Compound, Space group, System, Functional, Remark, Result
CaCu5-type YbNi5, -, "Fe replacing Ni (8-fold site), 1 in 30", DFT (PBEsol), doubtful, DOS within ~0.4 eV of E_F 2.746 states/eV per atom; total spin magnetic moment of the cell 15.96 Bohr magnetons
Sr2AlBiO6, I4/m, "(100) slab, 11.1 Å film", hybrid DFT (HSE06), -, computed band gap 1.58 eV
Ba2Bi2O2Te3, C2/m, "neutral Te self-interstitial, 27-atom cell", DFT (r2SCAN), -, maximum host-atom displacement 1.298 angstrom
ZrIrNi, P21/m, -, DFT (PBEsol), -, cell volume per atom 15.6 A^3/atom